Computed values

When dinickel silicide (P-62m) is calculated with r2SCAN, the avg. Bader vol. (Ni) is 10.8 Å^3 and the avg. Bader vol. (Si) is 10.5 Å^3.